Compound  Case  Theory  Remark  Result
rearranged a-Si₃N₄ + F + NH system  one impact of a neutral 5 eV H atom, incident along the normal, on a line that passes 1.77 Å from H 0.7 Å above the top and 1.30 Å from N at the top, slab at 0 K  r²SCAN molecular dynamics  one trajectory, not a mean; a learned potential made the glass  energy of the most energetic N recoil in the target 0.09 eV; energy of the most energetic F recoil in the target 0.04 eV; energy of the most energetic H recoil in the target 0.07 eV
CH₃CH₂CH₃* → CH₃CH₂CH₂* + H* on the Al-terminated Ni₂Al₃(101̄1) surface  -  RPBE//rev-vdW-DF2  the reactant is unbound in this method, so this means little  ETS − EIS, with the adsorbed reactant as initial state 1.20 eV